First-principles data

* monoclinic Re2W2Se7Te in Pm: PBE+D3(BJ) volume 20.1 Å³/atom
* Cu8O3S in P-42m, -2% uniaxial strain along [110]: GGA-PBEsol volume 14.0 Å³/atom
* tetragonal ZrTiSr2O6 in P4/mmm, under 1.5 GPa pressure: rigid-ion Morse (force field) volume 13.2 Å³/atom
* rhombohedral Al2GaScO6 in R3, under biaxial strain of +1.2% in the (10-10) plane: DFT-LDA volume 9.5 Å³/atom